formula; symmetry; method; V/N [Å^3/atom]
In2AlGaNAs3; Aem2; r2SCAN; 22